First-principles data

rhombohedral Al7Ag (11-20) surface (R-3m, #166), film thickness 7.2 Å | MACE-MPA-0 (machine-learned potential) | surface energy 0.88 J/m2
Pt3Te8 (R-3), (0001) surface, 3.6 Å film | DFT (PBEsol) | surface energy 0.44 J/m2
elpasolite-type AlNaCs2F6 (110) surface, film thickness 12.1 Å | PET-MAD-S 1.6 (machine-learned potential) | surface energy 0.44 J/m2
orthorhombic VBaS3 (010) surface, film thickness 5.7 Å | hybrid DFT (HSE06) (remark: doubtful: it includes the strain energy of another functional's geometry) | surface energy 0.26 J/m2
tetragonal Pt2HfScSr (100) surface (I-4m2, #119), film thickness 6.8 Å | MACE-MPA-0 (machine-learned potential) | surface energy 1.11 J/m2
orthorhombic VB (001) surface (Pnma, #62), film thickness 8.5 Å | DFT-LDA (remark: doubtful: it includes the strain energy of another functional's geometry) | surface energy 4.56 J/m2
LaY2In (I-4m2), (100) surface, 9.5 Å film | hybrid DFT (HSE06) (remark: doubtful: it includes the strain energy of another functional's geometry) | surface energy 0.86 J/m2
orthorhombic KP (100) surface (P2_12_12_1, #19), film thickness 15.0 Å | DFT (PBEsol) | surface energy 0.45 J/m2